Simulation summary

According to hybrid DFT (HSE06), 10H-SiC (P3m1) (+0.5% biaxial strain in the (10-10) plane) has a computed bandgap energy of 2.83 eV. Experimentally, unstrained SiC (α, P63mc) has a band gap of 3.03 eV.
According to M06-2X, K2RuO2Cl4 (I4/mmm) has a computed bandgap energy of 5.98 eV.
At the hybrid DFT (HSE06) level, TaV2Ru3Co3Pt3 (P-1) shows a computed bandgap energy of 0.00 eV.
According to rSCAN, ScIr$_{2}$Ga (Fm-3m) (+1% biaxial strain in the (110) plane) has a computed bandgap energy of 0.00 eV.
According to hybrid DFT (HSE06), Mg$_{4}$SSe$_{3}$ (Pm-3m) (at 12 GPa) has a computed bandgap energy of 3.06 eV.
According to DFT-PBEsol, hexagonal close-packed Mg (-1.2% uniaxial strain along [11-20]) has a computed bandgap energy of 0.00 eV. In the lab, unstrained Mg (hex, P63/mmc) shows a band gap of 0 eV (a metal, no gap).
According to r2SCAN+D3(BJ), MgHfO$_{3}$ (C2/m) has a computed bandgap energy of 3.73 eV.
At the HLE17 level, PdGe2TeS4Se (P1) shows a computed bandgap energy of 0.52 eV.